First-principles data

Crystal; Case; Theory; Remark; Result
TiO₂-ended tetragonal SrTiO₃(001) after HBr adsorption at 5.0 per nm² on the bare surface; periodic surface cell, 1.21 nm² in area; r2SCAN+rVV10; a rebuilt layer, which a real surface needn't reach; "mean net atomic charge (Bader) before modification, surface O that gains 1 added H neighbours -1.25 e; post-modification mean Bader charge of surface O bound to 1 added H -1.32 e; mean length of the intact back bonds to Sr, Ti before the modification (surface O bonded to 1 H of the added atoms) 2.262 Å; mean length of the intact back bonds to Sr, Ti after the modification (surface O bonded to 1 H of the added atoms) 2.400 Å"
β-Si3N4(10-10) with 4.5 NH2 and 4.5 NH per nm², after adsorbing 4.5 HCl per nm²; 1.32 nm² cell; r2SCAN+rVV10; -; "mean net atomic charge (Bader) before modification, surface N that gains 1 added H neighbours -1.57 e; post-modification mean Bader charge of surface N bound to 1 added H -1.50 e"
rhodium (111) surface, bare before adsorption, with 1.3 × 10¹⁴ N atoms/cm² adsorbed; periodic surface cell, 0.75 nm² in area; r2SCAN+rVV10; "its electronic state is in doubt; r2SCAN+rVV10's magnetism here may be an artefact"; "mean net atomic charge (Bader) before modification, surface Rh that gains 1 added N neighbours -0.05 e; post-modification mean Bader charge of surface Rh bound to 1 added N 0.21 e; initial mean bond distance to back-bonded Rh neighbours, intact bonds, for surface Rh that takes up 1 added N 2.668 Å; mean Rh–Rh back-bond length after modification, intact back bonds of surface Rh bonded to 1 added N 2.715 Å"